Calculated properties

O2 as a molecular interstitial in an amorphous InGaZnO4 matrix (at a void-edge site hosting molecular O2 (S = 1) at q = 0, one O coordinated to Zn at 2.25 Å and the other to no metal) was studied in HSE06 (relaxed in HSE06) (remark: a learned potential made the glass; not checked against measurements, and a related check on crystals missed; one site in one model), where its (0/2−) charge transition level below the CBM equals 0.65 eV, its (0/−) charge transition level below the CBM equals 0.85 eV and its (−/2−) charge transition level below the CBM equals 0.45 eV.

the fluorine-on-oxygen substitutional defect in Ga2O3 (amorphous) (site: O, original bonds: O–Ga 1.81 Å, O–Ga 1.87 Å, O–Ga 1.92 Å) was studied in HSE06 (relaxed in HSE06) (remark: a learned potential made the glass; not checked against measurements; one site in one model; includes a lasting rearrangement of the glass), where its (+/−) charge transition level below the CBM equals 0.12 eV.

interstitial O in amorphous In-Ga-Zn oxide (In:Ga:Zn = 3:2:1) (at a site where it rests at charge 0 as a peroxide ion, with O bonded to In at 2.12 Å, In at 2.18 Å, and O bonded to In at 2.19 Å, In at 2.25 Å) was studied in HSE06 (relaxed in HSE06) (remark: a learned potential made the glass; not checked against measurements, and a related check on crystals missed; the RPA puts such levels lower in energy; one site in one model), where its (0/2−) charge transition level below the CBM equals 0.63 eV.

an interstitial O2 molecule in amorphous In-Ga-Zn oxide (In:Ga:Zn = 1:1:4) (void-adjacent site, q = 0 geometry: triplet O2, d(O–Zn) = 2.44 Å, no metal bond on the second O) was studied in HISS (remark: a learned potential made the glass; not checked against measurements, and a related check on crystals missed; one site in one model), where its (0/2−) charge transition level below the CBM equals 1.20 eV, its (0/−) charge transition level below the CBM equals 1.56 eV and its (−/2−) charge transition level below the CBM equals 0.84 eV.